Simulation summary

substitutional chlorine impurity (Cl_O) in amorphous In-Ga-Zn-O of composition In:Ga:Zn = 1:1:2, at an O site originally bonded to Zn at 1.94 Å, Zn at 2.00 Å, In at 2.12 Å, Ga at 2.14 Å by HSE06 hybrid DFT (remark: a learned potential made the glass; not checked against measurements; one site in one model; includes a lasting rearrangement of the glass) -> Fermi level, counted upwards from the conduction band minimum, at which the ion takes two electrons and parts into a neutral O vacancy and a distant ion (charge +1) 0.34 eV
amorphous indium gallium oxide (3:1 In:Ga) with one O replaced by F, mean over sites by HSE06 (relaxed in HSE06) (remark: a learned potential made the glass; not checked against measurements; the sites that gave a value needn't be typical; some of the neutral vacancies are shallow in r2SCAN, and may ionise in a larger cell) -> Fermi level, counted upwards from the conduction band minimum, at which the ion takes two electrons and parts into a neutral O vacancy and a distant ion (charge +1) 0.91 eV
Cl on O's site in amorphous In2O3, at an O site originally bonded to In at 2.12 Å, In at 2.15 Å, In at 2.17 Å, In at 2.47 Å by r2SCAN meta-GGA (remark: a learned potential made the glass; not checked against measurements; one site in one model) -> Fermi level, counted upwards from the conduction band minimum, at which the ion takes two electrons and parts into a neutral O vacancy and a distant ion (charge +1) 0.59 eV
substitutional fluorine impurity (F_O) in amorphous In-Ga-Zn-O of composition In:Ga:Zn = 2:3:1, mean over 3 sites with 2 In + 2 Ga around the replaced O by HSE06 hybrid DFT (remark: a learned potential made the glass; not checked against measurements; some of the neutral vacancies are shallow in r2SCAN, and may ionise in a larger cell) -> Fermi level, counted upwards from the conduction band minimum, at which the ion takes two electrons and parts into a neutral O vacancy and a distant ion (charge +1) 0.62 eV